{"formula": "amorphous InGaZnO4", "case": "O atom (bonded to 4 Zn at 1.92 to 2.07 Å), melt-quench model no. 3, without defects", "xc": "HSE06 on r²SCAN geometries", "remark": "such values missed their lab check; a learned potential made the glass", "NQCC C_Q for ¹⁷O [MHz]": -2.02}